Computed values

Q: What does r2SCAN+D3(BJ) give for Mg2AsPSe6 (#146)?
A: The conduction-band effective mass is 0.60 m0.